formula & symmetry & theory & volume [A^3/atom] \\
\hline
Ba2Zn3Si & Cm & r2SCAN & 26.0 \\
Ti5Al2C2N & R-3m & r2SCAN & 12.8 \\
holmium selenide HoSe2 & P4/nmm & r²SCAN+rVV10 & 22.2 \\
Li3Pd2Ga3 intermetallic & R3m & r2SCAN & 14.0 \\